Calculated properties

With r2SCAN, we obtain for Li2Pd3Ge (space group P-3m1) a states at the Fermi level per eV per atom of its element (Pd 4d) of 0.50, a states at the Fermi level per eV per atom of its element (Ge 4s) of 0.074 and a states at the Fermi level per eV per atom of its element (Ge 4p) of 0.88.